Crystal & Symmetry & Case & Method & Remark & Result \\
\hline
InP (indium phosphide) & - & Se$_\text{P}$-V$_\text{In}$ complex, charge -2, atom: P with 3 In at 2.52 to 2.53 Å, 2.2 Å from the defect & r²SCAN ΔSCF & such values missed their lab check, which had only other elements; one k-point can split like atoms by about 0.3 eV & P 2p core-electron binding energy shift (ΔCEBE) relative to the pristine lattice -1.03 eV; initial-state P 2p binding-energy shift with respect to the pristine crystal -0.99 eV; final-state contribution to the P 2p core-level shift relative to the perfect crystal -0.04 eV \\
HfSiO$_{4}$ (hafnium silicate) & I4$_{1}$/amd & Al$_\text{Si}$-P$_\text{Si}$ complex, charge 0, atom: P with 4 O at 1.54 to 1.55 Å, part of the defect & PBEsol ΔSCF on r²SCAN geometries & such values missed their lab check, which had only other elements & P 2p XPS chemical shift vs. P on the Si site (q = +1) -0.29 eV \\